Computed values

With r2SCAN meta-GGA, we obtain for AlSiP (space group R3m) a net magnetization of 0.0 Bohr magnetons per atom.